Calculated properties

Q: What does r2SCAN+rVV10 give for Zn3Sb2 [C2/c, #15] (no spin)?
A: The D_calc is 6.14 g cm⁻³, the atomisation energy per atom is 2.14 eV/atom and the N(EF) is 0.039 per eV per atom.
As measured, Zn3Sb2 (orthorhombic) has a density of 6.33 g/cm³.

Q: What does r2SCAN+rVV10 give for AlZn2AgTe4 [I-42m, #121]?
A: The D_calc is 5.52 g cm⁻³, the formation energy with respect to competing phases is 5 meV/atom and the atomisation energy per atom is 3.00 eV/atom.

Q: What does r2SCAN give for Bi2SnAgRb [Pnma, #62]?
A: The D_calc is 7.13 g cm⁻³, the formation energy with respect to competing phases is 52 meV/atom, the atomisation energy per atom is 2.45 eV/atom and the N(EF) is 0.15 per eV per atom.

Q: What does r2SCAN+rVV10 give for NbCrYO7 [P-1, #2]?
A: The D_calc is 3.87 g cm⁻³, the formation energy with respect to competing phases is 33 meV/atom and the atomisation energy per atom is 6.26 eV/atom.

Task: estimate the r2SCAN result for BeB2O4 [I-42d].
Answer: D_calc 3.42 g cm⁻³, formation energy with respect to competing phases 124 meV/atom and atomisation energy per atom 6.52 eV/atom

Q: What does r2SCAN give for Ga2InAuO6 [I4/mcm, #140]?
A: The D_calc is 8.29 g cm⁻³, the formation energy with respect to competing phases is 264 meV/atom, the atomisation energy per atom is 4.14 eV/atom and the N(EF) is 0.21 per eV per atom.

Q: What does r2SCAN give for double perovskite OsScBa2O6?
A: The D_calc is 7.41 g cm⁻³ and the atomisation energy per atom is 6.12 eV/atom.

Q: What does r2SCAN+rVV10 give for InSc3Se4 [P2/m, #10]?
A: The D_calc is 5.11 g cm⁻³, the formation energy with respect to competing phases is 31 meV/atom, the atomisation energy per atom is 4.96 eV/atom and the N(EF) is 0.32 per eV per atom.

Q: What does r2SCAN give for Si3N4 [P-3m1]?
A: The D_calc is 3.42 g cm⁻³, the formation energy with respect to competing phases is 130 meV/atom and the atomisation energy per atom is 5.89 eV/atom.
When Si3N4 (hexagonal) is measured, the cohesive energy is 5.93 eV per atom (atomization energy from thermochemical data at 298 K). When Si3N4 (phase not stated) is measured, the density is 3.187 g/cm³ (polycrystal, CVD, pore-free, 0.4 wt% C and 0.2 wt% O impurities).

Task: estimate the r2SCAN result for PtZnAg2O4 [P2/m, #10] (no spin).
Answer: D_calc 8.65 g cm⁻³ and atomisation energy per atom 3.79 eV/atom

Q: What does r2SCAN give for RaZrO3 [Pm-3m]?
A: The D_calc is 7.93 g cm⁻³, the formation energy with respect to competing phases is -53 meV/atom and the atomisation energy per atom is 6.65 eV/atom.

Task: estimate the r2SCAN+U result for NiLu2O4 [P21/c, #14].
Answer: D_calc 9.09 g cm⁻³ and formation energy with respect to competing phases 67 meV/atom

Q: What does r2SCAN give for Fe7B3 [P63mc, #186]?
A: The D_calc is 7.35 g cm⁻³, the formation energy with respect to competing phases is 67 meV/atom, the atomisation energy per atom is 5.28 eV/atom and the N(EF) is 0.36 per eV per atom.

Task: estimate the r2SCAN result for InFeCa [P4mm, #99].
Answer: D_calc 4.97 g cm⁻³, formation energy with respect to competing phases 181 meV/atom, atomisation energy per atom 3.26 eV/atom and N(EF) 0.65 per eV per atom

Q: What does r2SCAN give for Ca3SiO5 [P63mc, #186]?
A: The D_calc is 3.10 g cm⁻³, the formation energy with respect to competing phases is 28 meV/atom and the atomisation energy per atom is 6.07 eV/atom.
Experimentally, Ca3SiO5 (phase not stated) has a density of 3.13 g/cm³.

Q: What does r2SCAN+rVV10 give for Zr2S5 [C2/m, #12]?
A: The D_calc is 3.55 g cm⁻³, the formation energy with respect to competing phases is 16 meV/atom and the atomisation energy per atom is 5.48 eV/atom.
Experimentally, Zr2S5 (phase not stated) has a density of 4.1 g/cm³.

Task: estimate the r2SCAN+U result for Rh2MnLi2O5 [P3m1, #156].
Answer: D_calc 5.86 g cm⁻³ and formation energy with respect to competing phases 80 meV/atom

Task: estimate the r2SCAN+rVV10 result for TiO4C [P21/c, #14].
Answer: D_calc 3.20 g cm⁻³ and atomisation energy per atom 6.35 eV/atom

Q: What does r2SCAN+rVV10 give for Ti2RuO7 [P21/c]?
A: The D_calc is 4.85 g cm⁻³, the formation energy with respect to competing phases is 68 meV/atom, the atomisation energy per atom is 5.99 eV/atom and the N(EF) is 0.14 per eV per atom.

Q: What does r2SCAN give for MoHf2O5 [P-1, #2]?
A: The D_calc is 8.99 g cm⁻³, the formation energy with respect to competing phases is 249 meV/atom and the atomisation energy per atom is 7.07 eV/atom.

Q: What does r2SCAN+rVV10 give for RuAgS3 [P21, #4] (no spin)?
A: The D_calc is 6.07 g cm⁻³, the atomisation energy per atom is 4.24 eV/atom and the N(EF) is 0.247 per eV per atom.

Q: What does r2SCAN+rVV10 give for Pd2S [P-43m]?
A: The D_calc is 8.08 g cm⁻³, the formation energy with respect to competing phases is 66 meV/atom, the atomisation energy per atom is 4.27 eV/atom and the N(EF) is 0.54 per eV per atom.

Q: What does r2SCAN+rVV10 give for Bi4Sn2AuNi [P3m1, #156]?
A: The D_calc is 10.18 g cm⁻³, the formation energy with respect to competing phases is 51 meV/atom, the atomisation energy per atom is 3.29 eV/atom and the N(EF) is 0.39 per eV per atom.

Task: estimate the r2SCAN+rVV10 result for HgMg4O5 [R-3m, #166].
Answer: D_calc 5.91 g cm⁻³, formation energy with respect to competing phases 23 meV/atom and atomisation energy per atom 4.71 eV/atom